1. third intermediate in the aqueous cleavage of the Si-N bond of Si(NH2)(OH)2-N(SiH3)2 (a cluster model of silicon nitride) by HO2⁻ (keeping its O-O bond), 3 further explicit waters, etchant at 1 mol/L, associative path; at this point: adduct: ωB97M-V/SMD//B3LYP-D4 Wiberg bond index (WBI) for the Si-N bond to the departing group 0.57, IAO partial charge of the central Si 1.74 e, IAO partial charge of the leaving nitrogen atom -1.32 e
2. second intermediate in the aqueous cleavage of the Si-N bond of SiF2-NH in the ring SiF2NH(SiH2NH)3 (a cluster model of silicon nitride) by HF2⁻, 3 further explicit waters, etchant at 1 mol/L, associative path; at this point: adduct: ωB97M-V/SMD//B3LYP-D4 Wiberg bond index (WBI) for the Si-N bond to the departing group 0.81, IAO partial charge of the central Si 1.94 e, IAO partial charge of the leaving nitrogen atom -1.18 e
3. the second intermediate in the aqueous cleavage of the Si-N bond of SiF2-NH in the ring SiF2NH(SiH2NH)3 (a cluster model of silicon nitride) by OH⁻, 3 further explicit waters, etchant at 1 mol/L, associative path; at this point: adduct: ωB97M-V/SMD//B3LYP-D4 Wiberg bond index (WBI) for the Si-N bond to the departing group 0.71, IAO partial charge of the central Si 1.85 e, IAO partial charge of the leaving nitrogen atom -1.19 e, Si-O Wiberg bond order (new bond) 0.70
4. the fifth transition state in the aqueous cleavage of the Si-N bond of Si(CH3)(NH2)2-NHSiH3 (a cluster model of SiCN) by HF2⁻ with NH4⁺, 3 further explicit waters, etchant at 1 mol/L, its parts already together, associative path; at this point: H transfer: ωB97M-V/SMD//B3LYP-D4 Wiberg bond index (WBI) for the Si-N bond to the departing group 0.41, IAO partial charge of the central Si 1.74 e, IAO partial charge of the leaving nitrogen atom -0.92 e